First-principles data

CaIrGaSn(010) surface in Cmc2_1, 10.5 Å thick layer by r2SCAN -> calculated band gap 0.00 eV